Simulation summary

Compound; Case; Method; Remark; Result
V_O defect in the interface region of a-Al2O3 on a-InGaZn4O7; a-Al2O3 side, 3.9 Å from interface 2, site with 4 Al nearest neighbors; HSE; one site in one model; "total spin magnetization in charge state +1 1 μB; shortest Al-Al distance across the vacancy in charge state +1 2.79 angstrom; largest Hirshfeld-projected spin on any one atom, an Al atom, charge state +1 0.27 μB"
single argon atom on an unsupported h-BN monolayer missing one boron atom; at the bottom of the physisorption potential well; r2SCAN+rVV10; -; "M_tot (spin) 1 μB; size of the largest atomic moment that opposes the main one (in its PAW sphere) 0.55 μB; size of the largest atomic moment (in its PAW sphere) 0.61 μB"
free-standing 2H-MoSe2 monolayer with Pd at the Se site; -; HSE; such sites, shapes and spins missed their lab check; "net magnetic moment from spin at q = 0 0.0 μB; shortest Pd–Mo bond length, charge state 0 2.67 angstrom; Bader charge of the Pd atom in charge state 0 -0.25 e; net magnetic moment from spin at q = -1 1 μB; shortest Pd–Mo bond length, charge state -1 2.64 angstrom; Bader charge of the Pd atom in charge state -1 -0.29 e"
Mo on W's site beside O on Se's site in free-standing monolayer 2H-WSe2; -; HSE; such sites, shapes and spins missed their lab check; "net magnetic moment from spin at q = 0 0.0 μB; shortest Mo–O bond length, charge state 0 2.08 angstrom; Bader charge of the Mo atom in charge state 0 1.19 e; shortest O–W bond length, charge state 0 2.04 angstrom; Bader charge of the O atom in charge state 0 -1.15 e; net magnetic moment from spin at q = -1 1 μB"
Re_Mo–V_Te complex in free-standing monolayer 2H-MoTe2; -; HSE; "the spin is unsure; such sites, shapes and spins missed their lab check"; net magnetic moment from spin at q = -1 2 μB
one N atom on free-standing pristine monolayer h-BN; where it lands; RPBE-D3(0) on r2SCAN+rVV10 geometries; -; M_tot (spin) 1 μB
an O vacancy near the interface of monoclinic HfO2(001) on amorphous SiO2; 6.2 Å into the amorphous SiO2 from interface 1, at a site bonded to 2 Si; HSE; one site in one model; "total spin magnetization in charge state 0 0.00 μB; shortest Si-Si distance across the vacancy in charge state 0 2.32 angstrom"
SiO2 on (001) silicon (model 3); Si dangling bond (backed by three Si, a model of the Pb1 centre) near the interface, 1.1 Å on the silicon side of interface no. 1; HSE; one site in one model; "total spin magnetization in charge state +1 0.00 μB; shortest bond length of the Si atom, to Si, charge state +1 2.269 angstrom; net atomic charge on the Si atom from IAO population analysis, charge state +1 0.14 e"
Si vacancy near the interface of SiO2 on 4H-SiC(11-20); 4-fold C-coordinated site in 4H-SiC, 2.2 Å away from interface 2; HSE; "one site in one model; the defect moves or rebonds away from this site"; "total spin magnetization in charge state -1 1 μB; shortest C-C distance across the vacancy in charge state -1 1.57 angstrom; largest Hirshfeld-projected spin on any one atom, an C atom, charge state -1 0.48 μB"
an O vacancy near the interface of amorphous Al2O3 on amorphous InGa3Zn2O8; 1.2 Å into the amorphous Al2O3 from interface 1, at a site bonded to 2 Al + 1 Ga; HSE; one site in one model; "total spin magnetization in charge state 0 0.00 μB; smallest Al-Ga spacing across the vacancy for defect charge 0 2.36 angstrom"
substitutional Cu on the Hf site in freestanding 1T-HfS2 monolayer; -; HSE; such sites, shapes and spins missed their lab check; "net magnetic moment from spin at q = +2 1 μB; shortest Cu–S bond length, charge state +2 2.26 angstrom; Bader charge of the Cu atom in charge state +2 0.71 e; net magnetic moment from spin at q = +1 0.0 μB; shortest Cu–S bond length, charge state +1 2.28 angstrom; Bader charge of the Cu atom in charge state +1 0.72 e"
V_O defect in the interface region of a-Al2O3 on a-InGaZnO4; distance to interface 1 = 0.2 Å, in a-InGaZnO4, nearest neighbors 1 × Al, 1 × Ga, 1 × Zn; HSE; one site in one model; "total spin magnetization in charge state 0 0.00 μB; smallest Ga-Zn spacing across the vacancy for defect charge 0 2.45 angstrom"
Si dangling bond back-bonded to three N atoms near the interface of Si3N4 on the polar faces of GaN; N-face (000-1) GaN/a-Si3N4 interface 2, 1.0 Å into the Si3N4; HSE; one site in one model; "total spin magnetization in charge state +1 0.00 μB; length of the shortest bond formed by the Si atom, with N, charge state +1 1.722 angstrom; net atomic charge on the Si atom from IAO population analysis, charge state +1 1.46 e"
interstitial H near the interface of amorphous SiO2 on amorphous InGaZnO4 (model 2); 5.1 Å inside a-InGaZnO4 from interface 2, coordinated by 1 O (q = +1) or 1 Ga (q = -1); HSE; one site in one model; "total spin magnetization in charge state +1 0.00 μB; length of the shortest bond formed by the H atom, with O, charge state +1 1.001 angstrom; net atomic charge on the H atom from IAO population analysis, charge state +1 0.37 e"
CH_Se in free-standing monolayer 1T-PtSe2; -; HSE; such sites, shapes and spins missed their lab check; "net magnetic moment from spin at q = +1 0.0 μB; net magnetic moment from spin at q = 0 1 μB; net magnetic moment from spin at q = -1 0.0 μB"
V_O defect in the interface region of a-Al2O3 on a-In3GaZn2O8; distance to interface 1 = 0.1 Å, in a-In3GaZn2O8, nearest neighbors 1 × Al, 1 × Ga, 1 × In; HSE; one site in one model; "total spin magnetization in charge state +1 1 μB; smallest Al-In spacing across the vacancy for defect charge +1 3.01 angstrom; largest Hirshfeld-projected spin on any one atom, an In atom, charge state +1 0.41 μB"